crystal; space group; functional; E_surf [J/m2]; Φ [eV]; lab value
LaSi4Sr2; Immm, orthorhombic; r2SCAN, for its lowest face; 0.43; 1.98; -
CTi2; P42/mnm, tetragonal; r2SCAN, for its lowest face; 2.29; 3.62; -
BaO3Ta; Pm-3m, cubic; r2SCAN, for its lowest face; 1.25; 2.24; -
rocksalt HfN; -; r2SCAN, for its lowest face; 1.67; 2.11; work function = 3.7 eV
ZrNbGa6; P4/mmm; r2SCAN, for its lowest face; 1.36; 4.47; -
Hf5Sn4; P63/mcm; r2SCAN, for its lowest face; 1.37; 4.19; -
CuLi2Sn; F-43m, cubic; r2SCAN, for its lowest face; 0.66; 2.79; -